DFT results

r2SCAN ΔSCF on r2SCAN+rVV10 geometries gives a C atom (bonded to 3 H, and to Si of the surface) of intact adsorbed AlMe3 on dried amorphous SiO2, with strained, exposed Si and 1.4 free OH per nm² (coverage 0.69 per nm²) (remark: its lab check passed, but had no case like this; one small patch, and a learned potential made the glass; the surface is metastable, as it has a lower form; partly dissociated, with a bond stretched by over 18%; at best metastable, as a reacted form is lower) a C 1s core-level binding energy (CLBE, from the surface's pre-adsorption vacuum level, aligned to one measured peak) of 290.51 eV.